DFT results

Compound & Case & Functional & Remark & Minimum N–Si bond length [Å] & Longest N–Si bond [Å] & N(surface)-Si(adsorbate) bond distance [Å] \\
\hline
bare β-Si3N4(0001) & surface N atom (bonded to 2 Si, and to Si of the adsorbate; 0.3 Å below the adsorbate-free surface's top heavy atom) beside reacted SiH3(NMe2) (split into C2H8NSi (on N and Si) and H (on Si)), coverage 0.67 per nm² & r²SCAN+rVV10 & the surface is metastable, as it has a lower form; other products may be lower & 1.74 & 1.75 & 1.70 \\